Relaxed structures from a DFT study of one H2O molecule on free-standing graphene with a six-atom hole (one ring)

They can include metastable forms, forms that only their symmetry keeps from distorting, and reference structures, such as a clean host or a free molecule. Many lattices were held, and may come from another functional. Learned potentials proposed many of the starting structures, and made any amorphous part.

A sheet (66 C, 2 H and 1 O atoms), relaxed in r2SCAN+rVV10:
69
Lattice="14.7365 0 0 -7.3683 12.7622 0 0 0 14" pbc="T T F"
C 3.658 0.622 0.061
C 6.119 0.617 0.071
C 8.567 0.616 0.073
C 11.029 0.622 0.069
C 4.893 1.332 0.068
C 7.343 1.325 0.073
C 9.793 1.332 0.072
C 2.507 1.371 0.057
C 12.178 1.372 0.067
C 2.436 2.742 0.067
C 4.889 2.745 0.071
C 7.343 2.748 0.074
C 9.797 2.745 0.073
C 12.25 2.744 0.069
C -0.026 2.836 0.073
C -1.251 3.457 0.071
C 1.2 3.455 0.071
C 3.667 3.456 0.072
C 6.119 3.456 0.074
C 8.566 3.456 0.074
C 11.018 3.457 0.072
C -1.252 4.881 0.074
C 1.201 4.88 0.075
C 3.661 4.876 0.075
C 6.118 4.869 0.074
C 8.568 4.869 0.074
C 11.025 4.876 0.073
C -2.485 5.585 0.074
C -0.025 5.583 0.076
C 2.434 5.584 0.075
C 4.886 5.581 0.075
C 7.343 5.574 0.073
C 9.8 5.581 0.073
C -2.482 6.998 0.073
C -0.025 7.004 0.076
C 2.431 6.998 0.075
C 4.884 6.995 0.073
C 7.343 6.995 0.071
C 9.802 6.994 0.07
C -3.707 7.703 0.069
C -1.25 7.709 0.074
C 1.2 7.709 0.076
C 3.657 7.703 0.073
C 6.117 7.698 0.07
C 8.57 7.698 0.067
C -3.7 9.122 0.065
C -1.248 9.123 0.072
C 1.198 9.123 0.074
C 3.65 9.122 0.071
C 6.118 9.123 0.065
C 8.569 9.122 0.061
C 7.344 9.742 0.062
C -4.932 9.835 0.058
C -2.479 9.833 0.068
C -0.025 9.831 0.073
C 2.429 9.833 0.072
C 4.882 9.836 0.065
C -4.86 11.206 0.052
C -2.475 11.247 0.066
C 2.425 11.247 0.071
C 4.81 11.207 0.061
C -0.025 11.253 0.072
C -3.711 11.957 0.059
C -1.249 11.962 0.07
C 1.198 11.962 0.073
C 3.66 11.957 0.067
H 7.484 11.954 1.157
H -0.199 0.679 1.263
O 7.39 12.67 1.803

A sheet (66 C, 2 H and 1 O atoms), relaxed in r2SCAN+rVV10:
69
Lattice="14.7365 0 0 -7.3683 12.7622 0 0 0 14" pbc="T T F"
C 3.705 0.708 7
C 6.188 0.709 7
C 8.682 0.722 7
H 1.575 0.775 7
C 11.24 0.755 7
C 2.483 1.371 7
C 4.936 1.408 7
C 7.423 1.415 7
C 9.942 1.44 7
O -0.839 1.453 7
C 12.436 1.607 7
C -0.241 2.796 7
C 2.393 2.754 7
C 4.889 2.816 7
C 7.368 2.836 7
C 9.829 2.857 7
C 12.22 2.964 7
C 1.095 3.405 7
C 3.633 3.496 7
C 6.126 3.53 7
C 8.585 3.55 7
C 11 3.618 7
C -1.308 3.661 7
C 1.15 4.872 7
C 3.64 4.917 7
C 6.118 4.942 7
C -1.265 5.044 7
C 8.575 4.967 7
C 11.017 5.026 7
C 2.402 5.604 7
C 4.874 5.635 7
C -2.493 5.734 7
C -0.02 5.679 7
C 7.345 5.657 7
C 9.794 5.706 7
C 2.431 7.041 7
C -2.47 7.134 7
C 0.001 7.103 7
C 4.884 7.051 7
C 7.351 7.078 7
C 9.808 7.114 7
C -3.696 7.825 7
C -1.221 7.819 7
C 1.228 7.799 7
C 3.66 7.758 7
C 6.12 7.764 7
C 8.575 7.798 7
C -3.672 9.235 7
C -1.203 9.23 7
C 1.248 9.222 7
C 3.681 9.191 7
C 6.134 9.186 7
C 8.586 9.22 7
C 7.355 9.814 7
C -4.909 9.937 7
C -2.437 9.935 7
C 0.029 9.935 7
C 2.485 9.937 7
C 4.902 9.908 7
C -4.809 11.3 7
C -2.416 11.344 7
C 4.939 11.297 7
C 0.051 11.359 7
C 2.524 11.364 7
H 5.909 11.787 7
C -3.654 12.043 7
C -1.18 12.058 7
C 1.29 12.068 7
C 3.786 12.067 7

A sheet (66 C, 2 H and 1 O atoms), relaxed in r2SCAN+rVV10:
69
Lattice="14.7365 0 0 -7.3683 12.7622 0 0 0 14" pbc="T T F"
C 3.691 0.718 6.135
C 6.152 0.712 6.141
C 8.6 0.712 6.14
C 11.062 0.718 6.131
C 4.926 1.427 6.139
C 7.376 1.421 6.141
C 9.826 1.427 6.137
C 2.54 1.467 6.132
C 12.212 1.468 6.127
C 2.468 2.838 6.136
C 4.922 2.841 6.141
C 7.376 2.843 6.142
C 9.829 2.841 6.139
C 12.282 2.839 6.133
C 0.006 2.933 6.137
C -1.219 3.553 6.136
C 1.232 3.551 6.137
C 3.7 3.552 6.14
C 6.152 3.551 6.142
C 8.599 3.552 6.142
C 11.051 3.553 6.138
C -1.22 4.976 6.14
C 1.234 4.976 6.141
C 3.693 4.971 6.142
C 6.15 4.965 6.143
C 8.6 4.965 6.143
C 11.057 4.972 6.141
C -2.453 5.68 6.142
C 0.007 5.679 6.142
C 2.466 5.679 6.142
C 4.919 5.676 6.143
C 7.375 5.67 6.143
C 9.832 5.677 6.143
C -2.45 7.094 6.143
C 0.007 7.1 6.143
C 2.464 7.093 6.143
C 4.916 7.09 6.142
C 7.375 7.091 6.143
C 9.835 7.09 6.142
C -3.675 7.799 6.142
C -1.218 7.805 6.143
C 1.232 7.805 6.143
C 3.689 7.798 6.142
C 6.149 7.793 6.141
C 8.602 7.794 6.142
C -3.668 9.218 6.14
C -1.216 9.218 6.143
C 1.23 9.218 6.142
C 3.682 9.217 6.139
C 6.15 9.218 6.138
C 8.601 9.218 6.138
C 7.375 9.838 6.14
C -4.901 9.932 6.136
C -2.447 9.929 6.141
C 0.007 9.927 6.142
C 2.461 9.929 6.14
C 4.914 9.931 6.134
C -4.827 11.303 6.132
C -2.442 11.342 6.139
C 0.008 11.349 6.141
C 2.458 11.343 6.138
C 4.842 11.301 6.128
C -3.678 12.053 6.135
C -1.216 12.058 6.141
C 1.231 12.058 6.14
C 3.693 12.052 6.132
H -0.032 0.761 7.272
H 7.395 12 7.281
O 14.711 0.001 7.873

A sheet (66 C, 2 H and 1 O atoms), relaxed in r2SCAN+rVV10:
69
Lattice="14.7365 0 0 -7.3683 12.7622 0 0 0 14" pbc="T T F"
C 3.701 0.718 0.011
C 6.162 0.713 0.016
C 8.61 0.713 0.015
C 11.071 0.718 0.008
C 4.936 1.428 0.015
C 7.386 1.422 0.017
C 9.836 1.428 0.014
C 2.551 1.469 0.008
C 12.222 1.468 0.006
C 2.479 2.84 0.014
C 4.933 2.842 0.017
C 7.386 2.844 0.019
C 9.84 2.842 0.018
C 12.294 2.839 0.015
C 0.019 2.933 0.021
C -1.207 3.552 0.019
C 1.244 3.553 0.018
C 3.711 3.553 0.017
C 6.163 3.552 0.019
C 8.609 3.552 0.019
C 11.062 3.553 0.019
C -1.209 4.976 0.023
C 1.245 4.977 0.022
C 3.704 4.972 0.019
C 6.161 4.966 0.019
C 8.611 4.966 0.021
C 11.068 4.972 0.022
C -2.442 5.68 0.024
C 0.018 5.68 0.024
C 2.477 5.681 0.02
C 4.93 5.677 0.018
C 7.386 5.671 0.019
C 9.843 5.677 0.022
C -2.439 7.094 0.023
C 0.018 7.101 0.023
C 2.474 7.094 0.019
C 4.927 7.091 0.016
C 7.386 7.092 0.018
C 9.845 7.091 0.021
C -3.664 7.799 0.021
C -1.207 7.806 0.023
C 1.243 7.806 0.021
C 3.7 7.799 0.016
C 6.159 7.794 0.015
C 8.612 7.795 0.018
C -3.658 9.218 0.018
C -1.206 9.219 0.021
C 1.241 9.219 0.018
C 3.693 9.218 0.012
C 6.16 9.218 0.009
C 8.611 9.219 0.013
C 7.385 9.838 0.011
C -4.89 9.932 0.012
C -2.436 9.93 0.019
C 0.018 9.927 0.019
C 2.471 9.929 0.014
C 4.925 9.932 0.006
C -4.818 11.304 0.005
C -2.433 11.343 0.016
C 0.018 11.35 0.017
C 2.468 11.343 0.012
C 4.853 11.302 0.001
C -3.668 12.053 0.01
C -1.206 12.058 0.017
C 1.241 12.058 0.015
C 3.703 12.053 0.006
H 7.292 12.031 1.107
H 0.054 0.788 1.181
O -7.364 12.761 1.74
